## Rb3Cu4Br12 (No. 229)
r2SCAN+rVV10 results
magnetic moment: 0.00 μB/atom